Task: estimate the AM05 result for NbW4Mo5 (110) (P4/mmm) (8.9 Å film).
Answer: vacuum work function 4.3 eV

Task: estimate the DFT (r2SCAN) result for the (001) surface of Ti4CSb2 (I4/mmm) (7.0 Å film).
Answer: vacuum work function 3.6 eV